Q: What does Hartree-Fock give for NiGeO3 (R-3) (R-3 order with 62% unlike pairs) (remark: not the ground state)?
A: The calculated E_gap is 11.0 eV.